Calculated properties

Q: What does RPBE ΔSCF on r2SCAN+rVV10 geometries give for a surface Cu atom (bonded to 9 Cu, and to N of the adsorbate; 0.4 Å above the adsorbate-free surface's top heavy atom; one of 3 alike) beside intact adsorbed ZrCp(NMe2)3 on bare Cu(111) (coverage 0.67 per nm²) (remark: its lab check passed, but had no case like this)?
A: The core-level Cu 2p3/2 binding energy (from the Fermi level, calibrated to one measured line) is 932.58 eV and the core-level Cu 2p3/2 binding-energy shift (relative to the substrate's own line) is -0.23 eV.